Simulation summary

Compound & Symmetry & Method & Formation enthalpy [eV atom⁻¹] \\
\hline
O5 Ti1 W1 & Amm2 & r²SCAN & -2.64 \\